MACE-MPA-0 (machine-learned potential) gives V_{S}⁰ (site 4 of 10) in Hf₂Nb₂S₁₀Zr in P1, triclinic (pure-element reservoirs, 30-atom supercell) (remark: doubtful: it includes the strain energy of another functional's geometry) an E_f of 2.5 eV.
r²SCAN+D3(BJ) predicts that V_{Br}⁰ in α-BrNZr (pure-element reservoirs, 24-atom supercell) has an E_f of 4.2 eV.
MACE-MPA-0 (machine-learned potential) gives Fe₂Mn in I4/mmm, tetragonal an atomic volume of 11 Å^3/atom.
WC gives a neutral As-on-Ga antisite in InGaSbAs in P3m1 (36-atom cell) a net magnetic moment of the simulation cell (spin only) of 0.000 μ_B and a maximum atom-resolved spin moment of 0.000 μ_B.
DFT-PBEsol gives S_{Cl} in AlClH₆O₄ in C2/c, monoclinic (1/4 substitution) a unit cell dimension a of 8.675 Å, a b lattice parameter of 12.98 Å, a cell parameter along the c axis of 5.156 Å, an average nearest-neighbor distance at the 6-coordinate dopant site of 2.209 Å and a relative change in volume per atom of -0.156 %.
DFT-PBE predicts that Si₄TaW in C2/m, monoclinic has a formation enthalpy of -0.4 eV per atom.
DFT (LDA) gives the (11-20) CNNb₂ surface in P-3m1, trigonal (slab thickness = 10.5 Å) a theoretical band gap Eg of 0.0 eV.
DFT (LDA) gives the (010) orthorhombic GeNi surface in Pnma, orthorhombic (slab thickness = 3.5 Å) (remark: doubtful: it includes the strain energy of another functional's geometry) a specific surface energy of 1.7 J m⁻².